crystal  symmetry  case  method  remark  result
Mg$_{45}$Nd$_{12}$Sc  R3m  -  r²SCAN  4f levels left out  calculated band gap 0.00 eV
PdTe$_2$Zr  R-3m  -  r²SCAN  -  enthalpy of formation -0.53 eV atom⁻¹
Al$_2$Hf$_2$N$_5$Rb  P-3m1  -  r²SCAN+rVV10  -  total magnetic moment per atom 0.00 μB/atom
B$_2$Co$_5$Mg$_2$Si  P4/mbm  -  r²SCAN  −1.12 eV on another face  H$_2$O adsorption energy using the regularized-restored SCAN (r²SCAN) functional -0.87 eV
Cd$_{14}$Te$_{16}$Ti  P-42$_1$m  -  r²SCAN+rVV10  -  V/N 34.6 A^3/atom
Os$_8$Sn$_3$Ti$_5$  Pm-3m  (211) surface plane  r²SCAN+rVV10  -  specific surface energy 3.18 J/m^2
Sr3MnGe2O9  P-3m1  -  r²SCAN  -  shear modulus G 133 GPa; Young's modulus E 324 GPa
Cr$_5$MgS$_8$  I-4m2  -  HSE06  -  calculated E$_g$ (direct) 1.72 eV